DFT results

We ran rVV10 on a sheet of HfSeH2 (R-3m) (1 layer) and found that its cleavage energy is 0.4 J m⁻².
When the v(Sn)^× defect (site 1 of 2) in MgSn4Te5 (C2/m, monoclinic) (30-atom supercell, referenced to the pure elements) is calculated with DFT-LDA, the formation energy E_f is 0.8 eV.
When MoAlGe (Fmm2, orthorhombic) is calculated with DFT (PBEsol), the average DOS within approximately ±0.4 eV of the Fermi level is 0.613 states/eV per atom.
We ran hybrid DFT (HSE06) on the Bi(V) defect in L12 VCo3 (site fraction 1/8) and found that its average DOS within approximately ±0.4 eV of the Fermi level is 0.323 states/eV per atom.
When the (11-20) facet of RbScTe2 (P63/mmc, hexagonal) (8.5 Å thick layer) is calculated with HISS+SOC, the calculated minimum vertical band gap is 2.418 eV.
When the v(Se)^× defect (site 2 of 2) in LaMn4Se8 (R-3m, rhombohedral) (supercell size: 26 atoms) is calculated with DFT (PBEsol) (remark: doubtful: the cells may differ in a second way, such as a distortion that only some of them made, so their differences needn't come from the stated change), the average nearest-neighbor outward relaxation at the defect site is 0.393 Å and the displacement d_max of the most displaced host atom is 1.181 Å.
We ran hybrid DFT (HSE06) on the O(i)^× defect in CsRbHOCl (Cm, monoclinic) (30-atom supercell, referenced to the pure elements) and found that its formation energy E_f is 0.7 eV.
When the Ga(Ru)^× defect in RuPdGa2 (Fm-3m, cubic) (32-atom supercell, referenced to the pure elements) is calculated with DFT (r2SCAN), the formation energy E_f is 1.7 eV.